Simulation summary

With PBE0-D3(BJ), we obtain for gaseous Pd(CO)2 a Pd-C distance (centre to ligand) of 1.924 Å, an intrinsic atomic orbital charge on the central Pd of 0.04 e and a Bader charge on the central Pd of 0.14 e.

With ωB97X-D3(BJ), we obtain for gaseous PdMe2 (name: dimethylpalladium) a Pd-C distance (center to ligand) of 1.979 Å and a C-Pd-C angle of 91 degrees.